DFT results

Compound; Space group; Case; Functional; Remark; Result; observed
Pb2SnS3; Immm; (100) surface, 6.2-Å-thick slab; PBEsol; -; surface energy 0.6 J/m²; -
gamma-MnO2; C2/m; (001) surface, 6.0 Å film; HSE06; not the ground state; calculated band gap 1.6 eV; bulk MnO2 (β): band gap 0.26 eV (thermal gap from intrinsic conduction, intrinsic conductivity vs temperature)
VRh3Ga2; P4/mmm; -; HSE06; -; calculated band gap 0.0 eV; -
Ca2ScBiO6; P21/c; (010) surface, 8.6 Å film; HSE06; -; "mean distance to the nearest neighbour 2.070 Å; distance between the film's outermost nuclei 7.677 Å; shortest distance between two atoms 1.888 Å"; -